hybrid DFT (HSE06) predicts that Sn2Si5(100) surface (C2/m) (16.4 Å film with H-terminated surfaces) has a calculated bandgap energy of 0.87 eV.
hybrid DFT (HSE06) predicts that Ba2PI(11-20) surface (R-3m) (7.0 Å thick) has a calculated bandgap energy of 1.26 eV.